According to HISS, Al occupying one In site near the interface between (001)-oriented bixbyite In2O3 and an amorphous Al2O3 overlayer (in bixbyite In2O3, 1.1 Å from interface 1) (remark: one site in one model; shallow levels aren't counted) has an energetically favored charge state for a Fermi energy at the top of the bixbyite In2O3 valence band of 2 e and a most stable charge state for EF at the bixbyite In2O3 CBM of 0.00 e.